Relaxed structures from a DFT study of a Ga vacancy near the interface of pseudomorphic Al0.25Ga0.75N on GaN(0001)

They can include metastable forms and reference structures, such as a clean host or a free molecule. Learned potentials proposed many of the starting structures, and made any amorphous part.

A periodic cell (Al20Ga139N160, charge +3), relaxed in HSE06:
319
Lattice="12.7344 0 0 0 11.0283 0 0 0 25.7721" pbc="T T T"
N 0.019 1.848 0.69
N 3.201 1.84 0.662
N 6.387 1.837 0.72
N 9.569 1.838 0.669
N 1.608 4.593 0.676
N 4.794 4.59 0.708
N 7.98 4.592 0.715
N 11.173 4.588 0.687
N 0.019 7.35 0.664
N 6.386 7.349 0.673
N 3.198 7.352 0.715
N 9.571 7.351 0.713
N 1.609 10.106 0.715
N 4.789 10.104 0.719
N 7.979 10.106 0.716
N 11.159 10.107 0.716
Ga 1.613 0.924 1.344
Ga 11.157 0.925 1.346
Ga 3.2 3.669 1.345
Ga 9.574 3.669 1.347
Ga 1.603 6.431 1.347
Ga 11.164 6.429 1.346
Ga 4.788 0.92 1.352
Ga 7.983 0.919 1.355
Ga 0.021 3.676 1.356
Ga 6.387 3.673 1.364
Ga 4.8 6.432 1.352
Ga 7.972 6.434 1.354
Ga 0.016 9.184 1.356
Ga 3.199 9.191 1.369
Ga 6.385 9.182 1.354
Ga 9.567 9.188 1.366
N 1.603 0.922 3.29
N 4.782 0.921 3.297
N 7.974 0.921 3.3
N 11.155 0.922 3.293
N 0.014 3.677 3.296
N 3.192 3.675 3.29
N 6.378 3.677 3.305
N 9.566 3.675 3.293
N 1.6 6.43 3.291
N 4.787 6.433 3.296
N 7.969 6.434 3.299
N 11.157 6.431 3.292
N 0.011 9.186 3.299
N 3.193 9.189 3.307
N 6.378 9.188 3.299
N 9.563 9.19 3.307
Ga 0.011 1.839 3.941
Ga 3.192 1.839 3.942
Ga 6.378 1.837 3.94
Ga 9.564 1.839 3.944
Ga 1.603 4.595 3.943
Ga 4.784 4.595 3.94
Ga 7.973 4.595 3.94
Ga 11.155 4.595 3.942
Ga 0.01 7.349 3.943
Ga 3.193 7.35 3.941
Ga 6.378 7.352 3.943
Ga 9.563 7.35 3.941
Ga 1.601 10.112 3.941
Ga 4.787 10.11 3.941
Ga 7.969 10.11 3.942
Ga 11.154 10.112 3.94
N 0.005 1.842 5.893
N 3.186 1.841 5.894
N 6.371 1.839 5.89
N 9.557 1.841 5.896
N 1.595 4.596 5.894
N 4.777 4.595 5.891
N 7.965 4.595 5.892
N 11.149 4.595 5.894
N 0.005 7.351 5.895
N 3.186 7.352 5.892
N 6.371 7.353 5.892
N 9.557 7.352 5.892
N 1.596 10.114 5.892
N 4.78 10.111 5.891
N 7.963 10.111 5.892
N 11.148 10.114 5.892
Ga 1.594 0.922 6.531
Ga 4.779 0.921 6.525
Ga 7.962 0.92 6.525
Ga 11.149 0.922 6.531
Ga 0.004 3.678 6.534
Ga 3.186 3.679 6.531
Ga 6.37 3.677 6.525
Ga 9.556 3.679 6.531
Ga 1.596 6.433 6.531
Ga 4.779 6.434 6.525
Ga 7.962 6.434 6.525
Ga 11.146 6.432 6.53
Ga 0.004 9.193 6.523
Ga 3.188 9.192 6.525
Ga 6.37 9.192 6.526
Ga 9.554 9.192 6.524
N 1.586 0.925 8.492
N 4.773 0.923 8.482
N 7.954 0.923 8.482
N 11.144 0.925 8.492
N 3.177 3.681 8.492
N 6.363 3.678 8.484
N 9.55 3.682 8.493
N 12.731 3.679 8.5
N 1.59 6.431 8.491
N 4.773 6.435 8.48
N 7.954 6.436 8.481
N 11.139 6.431 8.491
N 3.182 9.194 8.483
N 6.364 9.193 8.482
N 9.547 9.194 8.483
N 12.732 9.194 8.479
Ga 3.184 1.84 9.109
Ga 6.362 1.841 9.113
Ga 9.544 1.84 9.107
Ga 12.732 1.843 9.128
Ga 1.587 4.597 9.126
Ga 4.773 4.601 9.11
Ga 7.952 4.601 9.11
Ga 11.14 4.597 9.126
Ga 3.185 7.355 9.109
Ga 6.362 7.356 9.11
Ga 9.543 7.355 9.107
Ga 12.732 7.357 9.104
Ga 1.589 10.111 9.108
Ga 4.774 10.114 9.112
Ga 7.953 10.113 9.11
Ga 11.14 10.11 9.107
N 3.179 1.841 11.071
N 6.355 1.843 11.079
N 9.536 1.84 11.069
N 12.727 1.848 11.115
N 1.578 4.596 11.111
N 4.763 4.602 11.074
N 7.944 4.602 11.075
N 11.136 4.596 11.112
N 3.181 7.354 11.071
N 6.355 7.355 11.071
N 9.535 7.355 11.07
N 12.725 7.362 11.064
N 1.583 10.113 11.072
N 4.771 10.118 11.076
N 7.945 10.115 11.073
N 11.135 10.112 11.07
Ga 1.601 0.915 11.694
Ga 4.766 0.923 11.707
Ga 7.944 0.922 11.699
Ga 11.118 0.916 11.687
Ga 3.187 3.673 11.695
Ga 6.351 3.682 11.695
Ga 9.522 3.673 11.688
Ga 12.725 3.682 11.727
Ga 4.769 6.436 11.707
Ga 7.942 6.44 11.7
Ga 1.584 6.456 11.687
Ga 11.131 6.456 11.684
Ga 3.18 9.194 11.686
Ga 6.356 9.191 11.7
Ga 9.536 9.196 11.682
Ga 12.726 9.197 11.695
N 3.179 9.196 13.642
N 9.529 9.199 13.641
N 1.629 0.928 13.673
N 4.728 0.946 13.684
N 7.968 0.942 13.67
N 11.082 0.928 13.662
N 3.182 3.641 13.67
N 9.506 3.642 13.663
N 6.337 3.682 13.661
N 4.79 6.443 13.681
N 1.554 6.483 13.652
N 7.909 6.454 13.673
N 11.149 6.481 13.655
N 6.351 9.158 13.671
N 12.721 9.167 13.665
N 12.716 3.685 13.821
Ga 12.722 1.751 14.214
Ga 1.657 4.662 14.226
Ga 11.04 4.651 14.207
Al 3.177 1.848 14.279
Ga 6.351 1.844 14.279
Al 9.524 1.838 14.255
Ga 4.758 4.597 14.303
Ga 7.916 4.604 14.277
Ga 3.183 7.37 14.282
Al 6.347 7.357 14.265
Ga 9.518 7.373 14.268
Al 12.722 7.367 14.255
Ga 1.591 10.092 14.273
Ga 4.764 10.115 14.274
Ga 7.938 10.116 14.269
Ga 11.12 10.097 14.268
Al 12.711 3.691 16.135
N 12.709 7.361 16.147
N 9.535 1.847 16.163
N 3.159 1.867 16.207
N 6.351 1.882 16.248
N 12.724 1.853 16.231
N 1.549 4.617 16.221
N 11.118 4.601 16.222
N 3.175 7.394 16.232
N 6.344 7.352 16.17
N 9.526 7.395 16.236
N 1.611 10.088 16.242
N 4.733 10.105 16.24
N 7.971 10.102 16.236
N 11.096 10.1 16.237
N 4.737 4.564 16.302
N 7.888 4.581 16.251
Ga 1.593 0.907 16.814
Ga 4.763 0.927 16.831
Ga 7.945 0.926 16.831
Ga 11.112 0.925 16.805
Al 6.324 3.676 16.843
Ga 9.512 3.671 16.804
Ga 4.755 6.446 16.843
Ga 7.928 6.446 16.828
Ga 11.134 6.465 16.8
Al 3.182 9.188 16.83
Ga 6.353 9.187 16.828
Al 9.528 9.201 16.813
Ga 12.718 9.182 16.829
Ga 3.087 3.69 16.874
Ga 1.563 6.473 16.898
N 6.305 3.677 18.747
N 3.22 9.207 18.728
N 9.528 9.211 18.715
N 1.641 0.897 18.791
N 4.753 0.95 18.797
N 7.993 0.956 18.798
N 11.105 0.963 18.781
N 9.531 3.646 18.782
N 4.797 6.449 18.813
N 7.915 6.455 18.799
N 11.157 6.486 18.776
N 1.547 6.59 18.767
N 6.373 9.156 18.794
N 12.699 9.182 18.8
N 3.006 3.652 19.015
Ga 6.37 1.847 19.417
Al 9.54 1.845 19.41
Ga 7.881 4.606 19.402
Ga 3.145 7.342 19.363
Al 0.033 7.353 19.37
Al 6.356 7.363 19.404
Ga 9.505 7.409 19.397
Ga 1.618 10.015 19.391
Ga 4.789 10.099 19.4
Ga 7.949 10.122 19.403
Ga 11.102 10.077 19.396
Ga 0.021 1.49 19.498
Al 3.2 1.722 19.454
Ga 4.775 4.641 19.468
Ga 10.842 4.794 19.481
N 1.781 3.895 19.641
N 1.728 4.095 20.887
N 3.237 1.755 21.317
N 9.568 1.837 21.29
N 11.214 4.573 21.313
N 6.389 7.345 21.294
N 12.732 7.36 21.281
N 0.006 1.805 21.351
N 6.395 1.874 21.37
N 4.875 4.584 21.393
N 7.965 4.574 21.353
N 3.231 7.402 21.352
N 9.57 7.381 21.352
N 1.641 10.066 21.356
N 4.787 10.079 21.358
N 8.008 10.088 21.358
N 11.103 10.088 21.352
Al 12.722 3.601 21.875
Ga 1.649 0.875 22.013
Ga 4.838 0.88 22.002
Ga 7.982 0.91 21.984
Ga 11.103 0.894 22.004
Ga 3.359 3.571 21.974
Ga 9.552 3.642 21.992
Al 6.426 3.665 21.995
Ga 4.821 6.447 22.001
Ga 7.968 6.436 21.981
Ga 11.165 6.461 21.995
Ga 1.611 6.776 22.04
Al 3.237 9.217 21.975
Ga 6.399 9.168 21.983
Al 9.552 9.182 21.982
Ga 12.721 9.222 21.978
N 0.052 3.681 23.752
N 1.649 0.928 23.932
N 4.771 0.931 23.937
N 8.019 0.935 23.927
N 11.13 0.938 23.929
N 3.207 3.631 23.887
N 9.586 3.634 23.919
N 6.4 3.67 23.872
N 7.948 6.447 23.924
N 11.197 6.446 23.918
N 1.579 6.451 23.898
N 4.834 6.451 23.936
N 0.017 9.146 23.919
N 6.39 9.146 23.929
N 3.204 9.187 23.86
N 9.572 9.185 23.863
Ga 0.026 1.844 24.526
Ga 1.617 4.58 24.513
Ga 4.816 4.592 24.547
Ga 11.185 4.585 24.521
Ga 9.563 7.356 24.549
Ga 7.984 10.103 24.55
Al 3.212 1.825 24.553
Ga 6.397 1.838 24.557
Al 9.569 1.834 24.56
Ga 7.982 4.594 24.553
Al 0.001 7.356 24.561
Ga 3.231 7.365 24.562
Al 6.396 7.352 24.559
Ga 1.617 10.093 24.555
Ga 4.799 10.1 24.556
Ga 11.151 10.101 24.555

A periodic cell (Al20Ga139N160, charge +2, net moment 1 μB), relaxed in HSE06:
319
Lattice="12.7344 0 0 0 11.0283 0 0 0 25.7721" pbc="T T T"
N 0.028 7.331 0.636
N 0.019 1.833 0.697
N 3.202 1.824 0.669
N 6.387 1.826 0.721
N 9.57 1.826 0.671
N 1.609 4.579 0.687
N 4.796 4.579 0.71
N 7.981 4.582 0.715
N 11.172 4.577 0.691
N 3.193 7.335 0.687
N 6.387 7.339 0.67
N 9.573 7.34 0.71
N 1.61 10.092 0.711
N 4.789 10.091 0.716
N 7.98 10.096 0.715
N 11.162 10.093 0.711
Ga 1.613 0.908 1.339
Ga 4.788 0.906 1.346
Ga 7.983 0.909 1.349
Ga 11.159 0.91 1.34
Ga 3.201 3.657 1.339
Ga 9.575 3.659 1.341
Ga 1.605 6.419 1.334
Ga 4.794 6.424 1.334
Ga 7.974 6.425 1.345
Ga 11.173 6.421 1.329
Ga 0.019 9.163 1.335
Ga 3.199 9.17 1.349
Ga 6.385 9.171 1.345
Ga 0.022 3.664 1.352
Ga 6.387 3.664 1.358
Ga 9.569 9.177 1.357
N 1.603 0.912 3.291
N 4.784 0.912 3.296
N 7.975 0.913 3.299
N 11.155 0.913 3.292
N 0.013 3.668 3.297
N 3.193 3.666 3.29
N 6.379 3.669 3.304
N 9.567 3.667 3.293
N 1.601 6.423 3.286
N 4.786 6.427 3.288
N 7.97 6.426 3.295
N 11.159 6.424 3.284
N 0.011 9.175 3.288
N 3.194 9.178 3.297
N 6.379 9.181 3.295
N 9.564 9.182 3.303
Ga 0.012 1.83 3.935
Ga 3.193 1.831 3.936
Ga 6.378 1.829 3.934
Ga 9.565 1.831 3.938
Ga 1.604 4.588 3.935
Ga 4.784 4.589 3.931
Ga 7.973 4.588 3.934
Ga 11.156 4.589 3.934
Ga 0.012 7.341 3.935
Ga 3.193 7.342 3.932
Ga 6.377 7.344 3.934
Ga 9.565 7.342 3.931
Ga 1.602 10.101 3.929
Ga 4.786 10.101 3.932
Ga 7.97 10.102 3.935
Ga 11.156 10.102 3.931
N 0.005 1.837 5.891
N 3.187 1.837 5.892
N 6.372 1.835 5.888
N 9.557 1.837 5.894
N 1.595 4.592 5.891
N 4.778 4.592 5.888
N 7.966 4.592 5.89
N 11.149 4.592 5.891
N 0.005 7.347 5.891
N 3.186 7.348 5.888
N 6.371 7.349 5.887
N 9.558 7.348 5.888
N 1.596 10.108 5.886
N 4.78 10.107 5.887
N 7.963 10.107 5.889
N 11.149 10.109 5.888
Ga 1.594 0.918 6.525
Ga 4.78 0.916 6.521
Ga 7.962 0.917 6.522
Ga 11.149 0.918 6.526
Ga 0.004 3.674 6.529
Ga 3.187 3.675 6.526
Ga 6.37 3.674 6.521
Ga 9.556 3.676 6.527
Ga 1.597 6.429 6.526
Ga 4.779 6.431 6.52
Ga 7.963 6.431 6.52
Ga 11.146 6.429 6.526
Ga 0.005 9.189 6.518
Ga 3.188 9.188 6.52
Ga 6.37 9.188 6.521
Ga 9.555 9.188 6.519
N 1.586 0.925 8.488
N 4.773 0.923 8.48
N 7.954 0.923 8.481
N 11.144 0.925 8.489
N 3.178 3.681 8.488
N 6.363 3.679 8.482
N 9.55 3.682 8.49
N 12.732 3.679 8.496
N 1.59 6.432 8.488
N 4.774 6.436 8.478
N 7.954 6.436 8.479
N 11.139 6.432 8.488
N 3.182 9.194 8.481
N 6.364 9.193 8.48
N 9.548 9.194 8.48
N 12.733 9.194 8.477
Ga 3.183 1.841 9.108
Ga 6.362 1.841 9.114
Ga 9.544 1.84 9.106
Ga 12.733 1.843 9.125
Ga 1.588 4.597 9.124
Ga 4.772 4.601 9.109
Ga 7.952 4.601 9.11
Ga 11.141 4.597 9.124
Ga 3.185 7.355 9.108
Ga 6.362 7.356 9.109
Ga 9.543 7.356 9.106
Ga 12.732 7.358 9.103
Ga 1.589 10.112 9.107
Ga 4.774 10.115 9.111
Ga 7.953 10.114 9.109
Ga 11.14 10.111 9.105
N 3.179 1.847 11.069
N 6.355 1.847 11.079
N 9.536 1.845 11.068
N 12.728 1.851 11.11
N 1.578 4.601 11.105
N 4.763 4.606 11.072
N 7.943 4.606 11.075
N 11.136 4.6 11.107
N 3.181 7.359 11.07
N 6.355 7.36 11.07
N 9.535 7.36 11.068
N 12.725 7.366 11.062
N 1.583 10.119 11.07
N 4.771 10.124 11.074
N 7.945 10.12 11.072
N 11.134 10.117 11.068
Ga 1.601 0.922 11.699
Ga 4.765 0.93 11.712
Ga 7.944 0.927 11.703
Ga 11.119 0.922 11.69
Ga 3.185 3.678 11.698
Ga 6.349 3.686 11.7
Ga 9.523 3.678 11.691
Ga 12.725 3.687 11.728
Ga 4.769 6.439 11.709
Ga 7.942 6.444 11.703
Ga 1.584 6.459 11.689
Ga 11.131 6.46 11.686
Ga 3.18 9.2 11.688
Ga 6.356 9.196 11.703
Ga 9.536 9.201 11.685
Ga 12.726 9.202 11.696
N 3.179 9.206 13.64
N 9.529 9.208 13.642
N 1.629 0.94 13.675
N 11.083 0.939 13.662
N 4.726 0.957 13.686
N 7.967 0.951 13.672
N 9.506 3.65 13.664
N 3.18 3.651 13.669
N 6.335 3.69 13.663
N 1.554 6.49 13.652
N 4.791 6.45 13.68
N 7.909 6.462 13.673
N 11.148 6.487 13.654
N 6.35 9.168 13.671
N 12.721 9.176 13.663
N 12.717 3.694 13.801
Ga 12.722 1.767 14.223
Ga 1.653 4.667 14.237
Ga 11.045 4.655 14.213
Al 9.524 1.846 14.263
Al 3.175 1.862 14.294
Ga 6.349 1.853 14.29
Ga 4.754 4.604 14.315
Ga 7.914 4.612 14.285
Ga 3.183 7.38 14.284
Al 6.347 7.366 14.27
Ga 9.518 7.381 14.273
Al 12.721 7.376 14.257
Ga 1.59 10.103 14.278
Ga 4.763 10.126 14.282
Ga 7.938 10.124 14.277
Ga 11.121 10.108 14.275
N 12.706 7.374 16.143
N 3.156 1.89 16.218
N 9.536 1.857 16.168
N 12.724 1.867 16.233
Al 12.711 3.704 16.175
N 1.546 4.631 16.227
N 11.116 4.609 16.222
N 3.178 7.408 16.227
N 6.345 7.365 16.17
N 9.526 7.407 16.237
N 1.611 10.102 16.24
N 4.733 10.121 16.242
N 7.971 10.113 16.239
N 11.097 10.115 16.239
N 6.349 1.894 16.254
N 4.73 4.575 16.307
N 7.886 4.591 16.255
Ga 1.596 0.92 16.831
Ga 7.943 0.938 16.842
Ga 11.115 0.939 16.823
Ga 9.509 3.681 16.818
Ga 7.927 6.458 16.837
Ga 11.135 6.475 16.807
Al 3.182 9.201 16.837
Ga 6.35 9.2 16.839
Al 9.531 9.214 16.823
Ga 12.719 9.193 16.838
Ga 4.755 0.944 16.852
Ga 3.077 3.712 16.929
Al 6.317 3.689 16.858
Ga 1.564 6.492 16.901
Ga 4.756 6.457 16.852
N 3.222 9.227 18.725
N 9.536 9.226 18.721
N 1.642 0.91 18.793
N 4.737 0.973 18.812
N 7.994 0.968 18.805
N 11.124 0.993 18.794
N 6.294 3.692 18.756
N 9.531 3.658 18.789
N 4.806 6.464 18.809
N 7.918 6.466 18.801
N 11.157 6.487 18.772
N 1.553 6.636 18.757
N 6.37 9.172 18.8
N 12.698 9.196 18.798
N 2.984 3.683 19.064
Ga 6.361 1.86 19.427
Al 9.546 1.855 19.419
Ga 7.873 4.615 19.412
Al 0.03 7.366 19.375
Ga 3.159 7.362 19.37
Al 6.356 7.372 19.409
Ga 9.512 7.417 19.402
Ga 1.618 10.033 19.397
Ga 4.78 10.12 19.413
Ga 7.952 10.131 19.411
Ga 11.116 10.099 19.411
Ga 0.048 1.561 19.514
Al 3.177 1.784 19.472
Ga 4.734 4.651 19.478
Ga 10.855 4.795 19.498
N 1.717 3.966 19.707
N 1.707 4.365 21.079
N 3.224 1.77 21.334
N 9.573 1.829 21.297
N 11.22 4.558 21.326
N 0.016 7.327 21.271
N 6.394 7.342 21.295
N 3.225 7.375 21.341
N 0.019 1.819 21.372
N 6.391 1.865 21.378
N 4.861 4.57 21.403
N 7.963 4.567 21.36
N 9.573 7.377 21.353
N 1.642 10.062 21.354
N 4.771 10.069 21.367
N 8.01 10.084 21.363
N 11.123 10.077 21.361
Ga 1.633 6.421 21.838
Al 0.049 3.628 21.896
Ga 1.649 0.869 22.016
Ga 4.816 0.879 22.002
Ga 7.982 0.908 21.985
Ga 11.123 0.89 22.004
Ga 3.296 3.593 21.99
Ga 9.562 3.638 21.994
Al 6.411 3.661 21.996
Ga 4.813 6.438 21.987
Ga 7.97 6.432 21.981
Ga 11.181 6.454 21.984
Ga 0.021 9.16 21.969
Al 3.211 9.167 21.969
Ga 6.391 9.166 21.981
Al 9.562 9.18 21.98
N 0.045 3.664 23.783
N 1.582 6.397 23.821
N 1.649 0.914 23.94
N 4.771 0.916 23.942
N 8.02 0.925 23.931
N 11.132 0.923 23.934
N 3.213 3.612 23.916
N 9.584 3.622 23.924
N 6.401 3.659 23.876
N 4.836 6.438 23.93
N 7.949 6.438 23.926
N 11.197 6.432 23.913
N 0.022 9.127 23.914
N 6.391 9.135 23.929
N 3.202 9.169 23.857
N 9.573 9.174 23.863
Ga 0.026 1.833 24.527
Ga 1.618 4.572 24.517
Ga 4.812 4.58 24.54
Ga 7.982 4.582 24.548
Ga 11.187 4.573 24.519
Al 0.035 7.32 24.509
Ga 3.197 7.328 24.507
Ga 9.571 7.343 24.541
Ga 1.617 10.076 24.544
Ga 4.792 10.081 24.545
Ga 7.985 10.091 24.544
Ga 11.162 10.082 24.543
Al 3.213 1.813 24.555
Ga 6.394 1.826 24.552
Al 9.572 1.821 24.556
Al 6.391 7.34 24.551

A periodic cell (Al20Ga139N160, charge +1), relaxed in HSE06:
319
Lattice="12.7344 0 0 0 11.0283 0 0 0 25.7721" pbc="T T T"
N 3.183 1.837 0.674
N 6.366 1.84 0.716
N 9.55 1.838 0.672
N 12.733 1.839 0.72
N 1.589 4.594 0.713
N 4.777 4.594 0.719
N 7.956 4.594 0.717
N 11.142 4.594 0.72
N 3.183 7.355 0.719
N 6.366 7.352 0.673
N 9.549 7.355 0.718
N 12.732 7.353 0.675
N 1.593 10.107 0.718
N 4.772 10.108 0.717
N 7.96 10.108 0.715
N 11.139 10.108 0.717
Ga 1.596 0.921 1.347
Ga 4.771 0.921 1.346
Ga 7.962 0.922 1.345
Ga 11.135 0.921 1.347
Ga 3.182 3.67 1.345
Ga 9.548 3.67 1.347
Ga 1.585 6.436 1.345
Ga 4.78 6.437 1.347
Ga 7.953 6.436 1.346
Ga 11.145 6.437 1.347
Ga 6.367 9.185 1.345
Ga 12.732 9.185 1.347
Ga -0.001 3.676 1.358
Ga 6.367 3.675 1.359
Ga 3.183 9.191 1.36
Ga 9.548 9.191 1.358
N 1.592 0.92 3.299
N 4.772 0.92 3.298
N 7.959 0.92 3.297
N 11.139 0.92 3.298
N -0.001 3.676 3.305
N 3.182 3.674 3.297
N 6.366 3.676 3.306
N 9.549 3.674 3.298
N 1.589 6.434 3.297
N 4.776 6.434 3.298
N 7.956 6.434 3.298
N 11.143 6.434 3.299
N 3.182 9.19 3.307
N 6.366 9.188 3.297
N 9.549 9.19 3.306
N 12.733 9.188 3.299
Ga 3.183 1.838 3.94
Ga 6.366 1.837 3.937
Ga 9.549 1.838 3.94
Ga 12.733 1.837 3.937
Ga 1.591 4.596 3.937
Ga 4.773 4.595 3.937
Ga 7.959 4.596 3.937
Ga 11.14 4.595 3.937
Ga -0.001 7.352 3.94
Ga 3.182 7.351 3.937
Ga 6.366 7.352 3.94
Ga 9.549 7.351 3.937
Ga 1.59 10.11 3.938
Ga 4.775 10.11 3.937
Ga 7.957 10.11 3.936
Ga 11.142 10.11 3.937
N -0.001 1.838 5.891
N 3.182 1.838 5.892
N 6.366 1.838 5.891
N 9.55 1.838 5.892
N 1.591 4.595 5.891
N 4.774 4.595 5.891
N 7.958 4.595 5.891
N 11.141 4.595 5.891
N -0.001 7.352 5.893
N 3.182 7.351 5.891
N 6.366 7.352 5.892
N 9.55 7.352 5.891
N 1.59 10.109 5.891
N 4.775 10.109 5.891
N 7.957 10.109 5.89
N 11.142 10.109 5.891
Ga 1.59 0.919 6.526
Ga 4.774 0.919 6.526
Ga 7.957 0.918 6.526
Ga 11.142 0.919 6.526
Ga 3.182 3.676 6.526
Ga 6.366 3.676 6.525
Ga 9.55 3.676 6.526
Ga 12.733 3.676 6.526
Ga 1.591 6.433 6.526
Ga 4.774 6.433 6.526
Ga 7.958 6.433 6.525
Ga 11.141 6.433 6.526
Ga 3.183 9.19 6.525
Ga 6.366 9.191 6.526
Ga 9.549 9.19 6.525
Ga 12.733 9.19 6.526
N 1.59 0.919 8.482
N 4.774 0.919 8.481
N 7.957 0.918 8.48
N 11.141 0.919 8.481
N -0.001 3.676 8.484
N 3.182 3.676 8.482
N 6.366 3.676 8.483
N 9.549 3.676 8.481
N 1.591 6.433 8.482
N 4.774 6.433 8.482
N 7.958 6.433 8.48
N 11.141 6.433 8.482
N 3.183 9.19 8.483
N 6.366 9.191 8.48
N 9.549 9.19 8.483
N 12.733 9.19 8.481
Ga 3.183 1.838 9.111
Ga 6.366 1.836 9.114
Ga 9.549 1.838 9.111
Ga 12.733 1.837 9.114
Ga 1.592 4.595 9.115
Ga 4.773 4.595 9.114
Ga 7.959 4.596 9.113
Ga 11.14 4.595 9.114
Ga -0.001 7.352 9.111
Ga 3.182 7.351 9.114
Ga 6.367 7.353 9.111
Ga 9.549 7.351 9.113
Ga 1.589 10.109 9.112
Ga 4.776 10.11 9.114
Ga 7.957 10.11 9.114
Ga 11.142 10.109 9.113
N 3.183 1.838 11.069
N 6.367 1.835 11.072
N 9.548 1.837 11.066
N 12.732 1.835 11.074
N 1.593 4.596 11.076
N 4.772 4.596 11.074
N 7.96 4.597 11.072
N 11.139 4.596 11.074
N 3.182 7.349 11.074
N -0.001 7.352 11.068
N 6.367 7.353 11.066
N 9.548 7.35 11.071
N 1.588 10.11 11.071
N 4.777 10.11 11.072
N 7.955 10.111 11.073
N 11.143 10.11 11.072
Ga 1.593 0.918 11.701
Ga 4.774 0.919 11.704
Ga 7.959 0.92 11.706
Ga 11.137 0.919 11.703
Ga 3.183 3.673 11.703
Ga 6.367 3.675 11.692
Ga 9.547 3.672 11.703
Ga 12.732 3.676 11.693
Ga 1.588 6.435 11.703
Ga 4.778 6.435 11.701
Ga 7.956 6.434 11.705
Ga 11.141 6.436 11.701
Ga 3.183 9.191 11.691
Ga 6.367 9.188 11.705
Ga 9.548 9.19 11.694
Ga 12.732 9.189 11.703
N 6.368 3.674 13.644
N 3.183 9.192 13.644
N 9.548 9.19 13.646
N 1.621 0.932 13.664
N 4.747 0.935 13.668
N 7.987 0.937 13.671
N 11.108 0.935 13.667
N 3.183 3.641 13.674
N 9.547 3.64 13.667
N 12.733 3.675 13.652
N 7.928 6.45 13.67
N 1.56 6.451 13.674
N 4.808 6.452 13.665
N 11.168 6.453 13.664
N 6.367 9.156 13.67
N 12.732 9.158 13.668
Al 3.183 1.83 14.257
Ga 6.367 1.839 14.28
Al 9.548 1.838 14.267
Ga 12.732 1.829 14.266
Ga 1.591 4.595 14.266
Ga 4.783 4.597 14.269
Ga 7.956 4.595 14.278
Ga 11.134 4.598 14.266
Ga 3.189 7.357 14.269
Al 6.368 7.354 14.265
Ga 9.547 7.355 14.279
Al 12.727 7.356 14.257
Ga 1.592 10.106 14.278
Ga 4.775 10.108 14.278
Ga 7.959 10.11 14.28
Ga 11.137 10.108 14.278
N 3.181 1.828 16.156
N 9.551 1.84 16.167
N 0.001 1.863 16.227
N 6.365 1.874 16.243
N 4.809 4.582 16.23
N 7.927 4.579 16.24
N 11.165 4.584 16.227
N 3.189 7.388 16.23
N 6.367 7.353 16.166
N 9.548 7.388 16.242
N 12.725 7.354 16.155
N 1.62 10.087 16.243
N 4.745 10.09 16.241
N 7.987 10.094 16.242
N 11.109 10.092 16.24
N 1.562 4.578 16.259
Ga 1.598 0.918 16.834
Ga 4.769 0.919 16.836
Ga 7.965 0.924 16.841
Ga 11.133 0.922 16.835
Ga 3.188 3.664 16.791
Al 6.367 3.676 16.832
Ga 9.547 3.67 16.835
Al 12.725 3.671 16.772
Ga 1.583 6.442 16.791
Ga 4.785 6.439 16.831
Ga 7.951 6.437 16.838
Ga 11.144 6.439 16.833
Al 3.184 9.189 16.832
Ga 6.368 9.183 16.838
Al 9.547 9.192 16.835
Ga 12.728 9.183 16.835
N 3.405 3.506 18.723
N 12.53 3.558 18.658
N 6.376 3.675 18.731
N 1.554 6.71 18.723
N 3.188 9.197 18.733
N 9.545 9.191 18.732
N 1.623 0.927 18.803
N 4.755 0.923 18.8
N 7.993 0.94 18.802
N 11.105 0.936 18.8
N 9.545 3.642 18.8
N 4.815 6.456 18.8
N 7.925 6.451 18.801
N 11.163 6.457 18.802
N 6.372 9.151 18.801
N 12.721 9.168 18.8
Ga 0.006 1.793 19.433
Al 3.188 1.763 19.431
Ga 6.372 1.844 19.408
Al 9.548 1.841 19.407
Ga 4.828 4.623 19.43
Ga 7.953 4.597 19.41
Ga 11.108 4.625 19.434
Ga 3.235 7.381 19.43
Al 6.378 7.358 19.408
Ga 9.534 7.368 19.41
Al 12.669 7.39 19.432
Ga 1.595 10.091 19.411
Ga 4.784 10.098 19.41
Ga 7.964 10.11 19.408
Ga 11.118 10.11 19.41
N 3.181 1.827 21.305
N 9.549 1.84 21.297
N 6.366 7.351 21.298
N 12.723 7.356 21.305
N 6.366 1.877 21.366
N 12.731 1.865 21.373
N 4.815 4.581 21.371
N 7.925 4.579 21.366
N 11.165 4.58 21.374
N 3.191 7.394 21.372
N 9.548 7.389 21.368
N 1.622 10.088 21.369
N 4.745 10.089 21.367
N 7.99 10.091 21.366
N 11.104 10.09 21.367
N 1.562 4.578 21.61
Ga 1.597 0.917 21.993
Ga 4.779 0.915 21.983
Ga 7.965 0.922 21.976
Ga 11.12 0.915 21.982
Ga 3.231 3.64 21.987
Al 12.679 3.645 21.996
Al 6.375 3.673 21.981
Ga 9.536 3.664 21.982
Ga 4.79 6.442 21.992
Ga 7.949 6.439 21.98
Ga 11.14 6.441 21.993
Ga 1.584 6.492 21.987
Al 3.187 9.199 21.983
Ga 6.37 9.18 21.979
Al 9.545 9.19 21.979
Ga 12.727 9.193 21.984
N 1.625 0.937 23.937
N 4.741 0.937 23.932
N 7.992 0.939 23.929
N 11.106 0.938 23.932
N 3.189 3.632 23.937
N 9.548 3.637 23.932
N 6.367 3.676 23.869
N 12.726 3.672 23.878
N 1.556 6.461 23.938
N 4.809 6.453 23.937
N 7.923 6.453 23.931
N 11.174 6.454 23.938
N 3.183 9.191 23.87
N 6.366 9.15 23.93
N 9.549 9.19 23.868
N 12.731 9.152 23.933
Ga 6.368 1.843 24.541
Al 9.547 1.838 24.55
Ga 12.731 1.835 24.549
Ga 1.587 4.593 24.539
Ga 4.785 4.594 24.547
Ga 7.953 4.594 24.543
Ga 11.138 4.595 24.549
Ga 3.187 7.362 24.548
Ga 9.546 7.36 24.543
Ga 1.595 10.104 24.545
Ga 4.772 10.105 24.542
Ga 7.962 10.108 24.539
Ga 11.133 10.106 24.543
Al 3.185 1.831 24.555
Al 6.369 7.354 24.551
Al 12.728 7.356 24.555
